Calculations on V₇Cr₃Si₆ [P6̄2m, #189] with PBE yield a computed band gap on the k-point mesh, which may exceed the true gap (0 if below 0.1 eV) of 0.00 eV.
Calculations on Rb₂CoZnF₆ [P4/mmm, #123] with PBE+U yield a computed band gap on the k-point mesh, which may exceed the true gap (0 if below 0.1 eV) of 3.11 eV.
Calculations on CsFe3F10 [Pma2] with r2SCAN yield a computed band gap on the k-point mesh, which may exceed the true gap (0 if below 0.1 eV) of 2.26 eV.
With PBE+U, we obtain for MgMnZr₂O₆ [R3, #146] a computed band gap on the k-point mesh, which may exceed the true gap (0 if below 0.1 eV) of 3.60 eV.
Calculations on Cr₃B₂Ge [P6₃/mmc, #194] with PBE yield a computed band gap on the k-point mesh, which may exceed the true gap (0 if below 0.1 eV) of 0.00 eV.
With PBE+U, we obtain for BiNiO₃ [P1̄, #2] a computed band gap on the k-point mesh, which may exceed the true gap (0 if below 0.1 eV) of 0.66 eV.
With PBE+U, we obtain for KGd2CuSe4 [Cmcm] a computed band gap on the k-point mesh, which may exceed the true gap (0 if below 0.1 eV) of 0.91 eV.
With PBE+U, we obtain for CsCrOF₃ [Pbam, #55] a computed band gap on the k-point mesh, which may exceed the true gap (0 if below 0.1 eV) of 1.08 eV.
With r2SCAN, we obtain for ErFe3B4O12 [R32] (remark: 4f levels left out) a computed band gap on the k-point mesh, which may exceed the true gap (0 if below 0.1 eV) of 1.59 eV.
With PBE+U, we obtain for EuCo₉Au₄ [I4/mcm, #140] a computed band gap on the k-point mesh, which may exceed the true gap (0 if below 0.1 eV) of 0.00 eV.
With PBE, we obtain for Y6PtNi12Au4 [Im-3m] a computed band gap on the k-point mesh, which may exceed the true gap (0 if below 0.1 eV) of 0.00 eV.
Calculations on Cs₂CrGe₃O₉ [P1̄, #2] with PBE+U yield a computed band gap on the k-point mesh, which may exceed the true gap (0 if below 0.1 eV) of 1.20 eV.